DFT results

formula & symmetry & case & method & N(E) within ~0.2 eV of E$_{F}$ [states/eV per atom] & avg. Fermi velocity v$_{F}$ [10⁵ m/s] \\
\hline
NbPd$_{2}$Au & R-3m & on the lattice of VPd2Au & OFR2 & 0.671 & 5.752 \\